IrCuIn4 in P4/mmm, neutral In-on-Cu antisite, 24-atom cell / r2SCAN / mean outward shift of the defect site's first shell of neighbours 0.177 Å / largest shift of a host atom 0.178 Å
Pt6PdAl in P4/mmm, neutral Pt-on-Al antisite, 32-atom cell / r2SCAN / mean outward shift of the defect site's first shell of neighbours 0.036 Å / largest shift of a host atom 0.049 Å